Ir(111), with a quarter layer of O in fcc hollows (2×2), Cl atom (bonded to Si; one of 2 alike) of intact adsorbed SiMeCl3, coverage 0.98 per nm² | RPBE ΔSCF on r2SCAN+rVV10 geometries (remark: its lab check passed, but had no case like this; at best metastable, as a reacted form is lower; the hole is probably overscreened in this small cell; a charge-transfer final state, so the main line may lie higher) | Cl 2p3/2 core-level binding energy (CLBE, Fermi-level reference, aligned to one measured peak): 200.07 eV
amorphous HfO$_{2}$ surface with F at an areal density of 6.7 atoms/nm², Cl atom (bonded to B, and to Hf of the surface; Cl-B 1.97 Å, Cl-surface Hf 2.62 Å) of intact adsorbed BCl3, areal coverage of 0.84 per square nanometer | PBEsol ΔSCF on r2SCAN+rVV10 geometries (remark: its lab check passed, but had no case like this; one small patch, and a learned potential made the glass; the surface is metastable, as it has a lower form) | Cl 2p3/2 binding energy (referenced to the vacuum level of the adsorbate-free surface, calibrated to one measured line): 205.09 eV
amorphous SiO2 with 4.1 OH per nm², Cl atom (in Cl4W; bonded to W; one of 4 alike) of the adsorbed product of the step O-H* + O-WCl5* → (O)2WCl4* + HCl (earlier: WCl6 binds at O-H and loses Cl as HCl), coverage 0.69 per nm² | HSE06 ΔSCF on r2SCAN+rVV10 geometries (remark: its lab check passed, but had no case like this; one small patch, and a learned potential made the glass; the surface is metastable, as it has a lower form; the product may have lower forms; less sure, as electrons probably drifted into a level that the hole pulls down) | Cl 2p3/2 binding energy (referenced to the vacuum level of the adsorbate-free surface, calibrated to one measured line): 204.79 eV
bare Si(100) p(2×2) surface with tilted dimers, Cl atom (bonded to Si of the surface) of reacted MoO2Cl2 (split into ClMoO2 (on Si) and Cl (on Si)), areal coverage of 0.85 per square nanometer | PBEsol ΔSCF on r2SCAN+rVV10 geometries (remark: its lab check passed, but had no case like this; other products may be lower) | Cl 2p3/2 binding energy (referenced to the vacuum level of the adsorbate-free surface, calibrated to one measured line): 204.02 eV